thermal ALD of Al3Ti on Al-terminated Al3Ti(110) from TiBr4, then Al(CH3)3, doses: 10 Pa for 2 s then 100 Pa for 10 s, with 5 s purges / a mean-field microkinetic model on optB88-vdW//rev-vdW-DF2 (worse than guessing on published processes) (remark: this model missed its lab check; saturation is unsure, as dense layers rebuild the surface; no growth of Al3Ti, with solid TiC favoured; that may be false, as this functional puts deposition too far uphill; the outcome rests on a by-product's vapour pressure, which is very unsure) / net growth per cycle (GPC) of Al at 200 °C 0.00 atoms/nm² / net growth per cycle (GPC) of Ti at 200 °C 0.00 atoms/nm²
RhAl-on-RhAl(110) thermal ALD (Al/Rh-terminated starting surface, Rh(CH2CHCH2)(CO)2 pulse then AlH(CH3)2 pulse), doses: 10 Pa for 2 s then 100 Pa for 10 s, with 5 s purges / a mean-field microkinetic model on optB88-vdW//rev-vdW-DF2 (worse than guessing on published processes) (remark: this model missed its lab check; the model has no sink for the precursor's carbon, so any that stays limits growth; the cycles deposit an excess of the co-reactant's metal, with solid C favoured; the co-reactant alone keeps depositing its own metal) / net growth per cycle (GPC) of Al at 300 °C 8.2 atoms/nm² / net growth per cycle (GPC) of Rh at 300 °C 0.013 atoms/nm²